First-principles data

Y-Ru compound YRu2 (P6_3/mmc), (11-22) surface by r2SCAN+rVV10 → workfunction 3.72 eV
CoSn-type PtTl (10-13) surface by DFT-r2SCAN → workfunction 4.24 eV
Hf2Ga (I4/mcm), (111) surface by DFT-r2SCAN → workfunction 3.85 eV
Sr2PdAl2 (C2/c), (110) surface by DFT-r2SCAN → workfunction 2.54 eV
ErNiGeSi2 (131) surface (Cmmm), no spin by DFT-r2SCAN → workfunction 4.08 eV
calcium cobalt germanide (CaCo2Ge2) (I4/mmm), (105) surface by DFT-r2SCAN → workfunction 3.63 eV
calcium palladium germanide (Ca2Pd3Ge) (R-3m), (11-23) surface by DFT-r2SCAN → workfunction 3.42 eV
TiV3C (Pnma), (102) surface by DFT-r2SCAN → workfunction 4.04 eV
Rh-Pt-Be-Zn compound RhPtBeZn (F-43m), (110) surface by DFT-r2SCAN → workfunction 4.85 eV
tsumoite (bismuth monotelluride), (0001) surface by DFT (LDA) → workfunction 4.81 eV
Zr-Ni-In compound ZrNi4In (F-43m), (110) surface by DFT-r2SCAN → workfunction 4.27 eV
Tm2InTe (R-3m), (10-14) surface by DFT-r2SCAN → workfunction 3.82 eV
CuAu-type NiPt (101) surface, no spin by DFT-r2SCAN → workfunction 5.41 eV
K-Au-Sn compound KAu2Sn (Pnma), (101) surface by DFT-r2SCAN → workfunction 3.02 eV
pentavanadium trisilicide (112) surface (I4/mcm) by DFT-PBEsol → workfunction 4.05 eV
hexagonal Laves phase HoOs2 (0001) surface by DFT-r2SCAN → workfunction 2.72 eV
Bi2Sb2S3 (10-17) surface (R-3m) by r2SCAN+rVV10 → workfunction 4.30 eV
Ir3Si4 (Pnma), (101) surface by DFT-r2SCAN → workfunction 4.58 eV
Hf-Ir-Cu compound HfIrCu (Imma), (211) surface by DFT-r2SCAN → workfunction 4.14 eV
scandium zirconium carbide (Sc5ZrC4) (C2/m), (11-1) surface by DFT-r2SCAN → workfunction 2.52 eV
In2AsTe3 (110) surface (Immm) by RPBE → workfunction 3.99 eV
La3Ni3Zn (Cmcm), (010) surface, no spin by DFT-PBEsol → workfunction 2.25 eV
Fe-Co-Ga compound Fe8Co2Ga (C2/m), (001) surface by DFT-r2SCAN → workfunction 4.01 eV
NiAs-type aluminium arsenide (21-30) surface by r2SCAN+rVV10 → workfunction 5.40 eV